Simulation summary

| formula | case | theory | remark | result |
|---|---|---|---|---|
| free-standing HfO2 slab (parent phase: polar orthorhombic Pca21, orientation: (001), cation layers: 6) | polar axis c, with 1 HF taken up on each face per 26 Å² cell, faces named by its polarization as cut | PBEsol on r2SCAN+rVV10 geometries | not checked against measurements; the film left that phase as it relaxed, and what it became depends on the search; rough, as the bare film leaves this phase | E_ads per HF on the clean slab (negative if exothermic) -2.034 eV |
| free-standing ZrO2 slab (parent phase: polar orthorhombic Pca21, orientation: (001), cation layers: 6) | polar axis c, with 1 × (O replaced by N on the positive face and H⁺ added on the negative face) per 27 Å² cell | one-shot HSE06 on r2SCAN+rVV10 orbitals and geometries | not checked against measurements; rough, as the bare film leaves this phase | reaction energy per pair of surface charges added to the bare film, consuming NH3 and releasing H2O (negative = favorable) 2.327 eV |